DFT results

Li2 O1 (No. 224)
functional: optB88-vdW
remark: doubtful: the cell is unstable against strain in DFT
elastic stiffness c11: 43.15 GPa
elastic stiffness c12: 52.69 GPa
elastic stiffness c44: 31.89 GPa

W2Mo2BP (P21)
functional: DFT (PBEsol)
density of electronic states g(E) within roughly 0.4 eV on either side of the Fermi level: 0.539 states/eV per atom

Hf1 O8 Si1 Sn2 (No. 35), uniaxial [010] strain of -2.25%, laterally clamped
functional: DFT-LDA
hole effective mass (harmonic mean over directions): 1.650 m0

ordered Sn0.5Ge0.5Se2 (No. 164), [0001], [1-100] shear strain component = +3%
functional: PBE+D3(BJ)
density of electronic states g(E) within roughly 0.4 eV on either side of the Fermi level: 0.263 states/eV per atom
elastic strain energy: -0.026 meV atom⁻¹
shearing stress (τ): 0.067 GPa

Cd2 Pb3 Se2 Te3 (No. 8)
functional: DFT (PBE)
atomic volume: 39 Å³/atom

ordered KLi4Ta0.5Nb0.5O5 (No. 1), +1.6% equibiaxial strain in (010), other strain components zero
functional: DFT-LDA
remark: doubtful
hole effective mass (harmonic mean over directions): 2.224 m0

Cr1 Cs2 F10 V1 (No. 26)
functional: r2SCAN meta-GGA
maximum site-projected spin moment: 2.040 Bohr magnetons

ordered InP0.5As0.5 (No. 115)
functional: DFT-LDA
remark: without LO-TO splitting
maximum zone-center phonon frequency (no LO-TO splitting): 306 cm⁻¹

Na1 S1 Se1 Ta1 (No. 187)
functional: PET-OMAD-S+D3(BJ) (machine-learned potential)
isotropic shear modulus μ (Hill approximation): 52.73 GPa
Hill-averaged Young's modulus: 130.6 GPa
elastic stiffness c11: 163.8 GPa
elastic stiffness c12: 59.23 GPa
elastic stiffness c13: 41.64 GPa
elastic stiffness c33: 141.7 GPa

BiSbS3 (C2), +3% biaxial strain in the (001) plane, other dimensions held
functional: DFT (PBEsol)
average distance from each atom to its closest neighbor: 2.557 angstrom
minimum first-shell coordination distance d_min of Bi: 2.626 angstrom
longest Bi bond length in the first coordination shell: 2.908 angstrom

Hf3 O8 Si1 (No. 10), 3 GPa
functional: LAK
atomic volume: 11 Å³/atom

α-Mg3Bi2 (P-3m1)
functional: PBE+D3
computed electronic band gap: 0.0 eV
expt.: Mg3Bi2 (amorphous): optical gap = 0.26 eV (film, 85 K, as deposited, unannealed, optical absorption)